Calculated properties

r2SCAN meta-GGA gives Fe7Ir (I4/mmm) a density of states within about 0.4 eV of the Fermi level of 0.653 states/eV per atom, a spin polarisation near the Fermi level of -49.61 % and a largest spin moment on one atom of 2.871 μB. r2SCAN meta-GGA gives pyrochlore Lu2Zr2O7 (Fd-3m) a formation energy of -3.76 eV/atom. vdW-DF2 gives the TaNO(110) surface (I4₁md) (9.7 Å film) an electron affinity of 4.60 eV. N12 predicts that the fluorite-type PtIn₂(311) surface (5.8 Å film) has a computed band gap of 0.00 eV. rev-vdW-DF2 gives a freestanding sheet of B₂NAs (C2) (2 layers) an electron affinity of 4.02 eV. HSE06 hybrid DFT gives the vanadium(III) oxyfluoride(001) surface (P4₁2₁2) (6.1 Å film) a net magnetic moment of 0.67 μB/atom. PET-OMat-S (machine-learned potential) predicts that Sc₂MnMoO₆ (R3) has a volume of 12.1 Å³/atom. PET-OMat-S (machine-learned potential) gives the YbPdPb(101̄0) surface (P6̄2m) (20.3 Å film) a surface energy of 0.89 J/m2. OFR2 gives a neutral interstitial H atom in Ti₂TaAl₉ (Fmmm) (36-atom cell) a density of states within about 0.4 eV of the Fermi level of 0.314 states/eV per atom. r2SCAN meta-GGA gives Sb on the P site (4-fold site) in RbZn₄P₃ (R3̄m) (1 in 12) a substitution energy of 0.99 eV. r2SCAN+SOC gives Ge on the Al site (next to 3 N) in Ga₃Al₃N₄As₂ (P3m1) (1 in 9) a density of states within about 0.4 eV of the Fermi level of 0.077 states/eV per atom. SCAN+rVV10 gives the (100) surface of MgNiP (P4/nmm) (9.4 Å film) (remark: doubtful: it includes the strain energy of another functional's geometry) a surface energy of 1.33 J/m2. r2SCAN meta-GGA predicts that Pb substituting for Fe in Co2FeSi (Fm-3m) (1 in 8) (remark: doubtful) has a spin polarisation near the Fermi level of -7.63 %. PBE0 gives inverse perovskite Ca₃SnO an onset of strong absorption (10 per μm) of 1.126 eV, a reflectance at 589 nm of 32.88 %, a refractive index at 589 nm of 3.136, an extinction coefficient at 589 nm of 1.258, a refractive index at 193 nm of 1.245 and an extinction coefficient at 193 nm of 1.796. HSE12s predicts that AuCu₃ (I4/mmm) has a density of states within about 0.4 eV of the Fermi level of 0.233 states/eV per atom. HSEsol+SOC predicts that the (001) surface of KGeTe3 (P-1) (13.0 Å film) has an electron affinity of 3.17 eV. r2SCAN+D3(BJ)-ATM predicts that La substituting for Y (next to 3 S and 3 Se) in Y8CSe3S4 (R-3m) (1 in 16) has a substitution energy of -0.02 eV. HSE06+D3 predicts that AsNF2 (Cmc21) has a bulk modulus of 15 GPa. MACE-MPA-0 (machine-learned potential) gives Ga on the Al site (next to 3 Ni and 3 Pd) in Zr₂PdNi₃Al₂ (P3m1) (1 in 8) a substitution energy of 0.17 eV. r2SCAN meta-GGA predicts that In on the Ga site in Fe₅Ga (C2/m) (1 in 4) has a lattice constant a of 4.019 Å, a lattice constant b of 11.99 Å, a lattice constant c of 3.091 Å, a mean distance from the doped site to its 14 nearest neighbours of 2.740 Å and a change in volume per atom of 2.471 %. LDA+SOC predicts that RhNbSe₂Te₂ (Pm) has a density of states within about 0.2 eV of the Fermi level of 0.200 states/eV per atom. r2SCAN+SOC predicts that the ZrSnTe₄(110) surface (Imma) (11.2 Å film) (remark: doubtful: the gap is so narrow that the bands may be crossed or inverted) has a computed band gap of 0.14 eV. DFT (PBEsol) gives Ga on the Ge site (next to 3 Ge, 5 Mo and 2 Si) in Mo₃Ge₄Si₂ (C2/m) (1 in 12) a density of states within about 0.4 eV of the Fermi level of 0.247 states/eV per atom. HSE06 hybrid DFT gives KCeSe4 (P4/nbm) a largest spin moment on one atom of 0.959 μB.